NbV3O8 (space group Cmmm) by r2SCAN => computed band gap 0.00 eV